First-principles data

In experiments on Bi1 Br3 (P21/c), the density is 5.7 g/cm³ (298 K). r²SCAN+D3(BJ) predicts that Bi1 Br3 [R-3] has a unit-cell edge length a of 7.160 Å, a unit-cell parameter c of 19.24 Å, a theoretical density of 5.233 g/cm3, a mean NN distance of 2.867 Å and an average distance from Br to its 2 nearest neighbors of 2.877 Å.

DFT (r2SCAN) gives TaNbRu2 [P4/mmm] a unit-cell edge length a of 3.050 Å, a unit-cell parameter c of 3.391 Å, a theoretical density of 12.53 g/cm3, a mean NN distance of 2.744 Å, an average distance from Ta to its 14 nearest neighbors of 2.924 Å and an average distance from Nb to its 14 nearest neighbors of 2.924 Å.

DFT (r2SCAN) predicts that Cd-site Ge in cubic CdS [F-43m] (1 out of 16) has a unit-cell edge length a of 5.899 Å, a doped-site bond distance d_avg, averaged over the 4 nearest neighbours of 2.603 Å and a change in cell volume per atom of 0.590 %.

DFT-PBEsol gives Br5 K2 Ni1 [I4mm] a unit-cell edge length a of 7.408 Å and a unit-cell parameter c of 8.924 Å.